According to r2SCAN+D3(BJ)+SOC, a sheet of monoclinic VPtSe₃Te in Pm, No. 6 (1 monolayer) has a total magnetic moment per atom of 0.17 μ_B/atom.

At the HSE06 level, a (001) film of RhNbO4 (about 13 Å thick (on the ordered crystal's own axes)) shows a calculated direct gap Eg,dir of 2.174 eV.